Compound & Space group & System & Theory & Result \\
\hline
tetragonal AlAu$_2$Cu$_5$ & I4/mmm, tetragonal & - & r2SCAN & DOS within ~0.2 eV of E$_F$ 0.278 states/eV per atom; elastic stiffness c11 245.9 GPa; elastic stiffness c12 60.24 GPa; elastic stiffness c13 148.3 GPa; elastic stiffness c33 184.6 GPa; elastic stiffness c44 86.67 GPa \\
Zr2RuPt3Si4 & P-4m2 & at 10 GPa & r2SCAN+rVV10 & DOS within ~0.2 eV of E$_F$ 0.322 states/eV per atom \\
trigonal NiCuCs$_2$Cl$_6$ & P-3m1, trigonal & lattice fixed to that of Rb$_2$CuNiCl$_6$ & LDA & DOS within ~0.2 eV of E$_F$ 0.522 states/eV per atom; spin polarization near E$_F$ 60.70 %; largest local spin magnetic moment μ$_{spin}$ 1.042 μB \\
Nb2VN3 & R32 & +2.4% uniaxial strain along [1-100] & WC & DOS within ~0.2 eV of E$_F$ 0.141 states/eV per atom \\